Task: estimate the r2SCAN+rVV10 result for HoTe₂O₅Cl (P-1) (remark: 4f levels left out).
Answer: exfoliation energy 17.6 meV/Å^2, exfoliation energy 29 meV/atom, ionization potential of the 2D sheet 7.08 eV, χ (monolayer) 3.76 eV and geometric thickness of one layer (without vdW radii) 8.40 Å

Task: estimate the r2SCAN+rVV10 result for SnMgI₄ (C2/m).
Answer: exfoliation energy 11.5 meV/Å^2, exfoliation energy 63 meV/atom and ionization potential of the 2D sheet 5.76 eV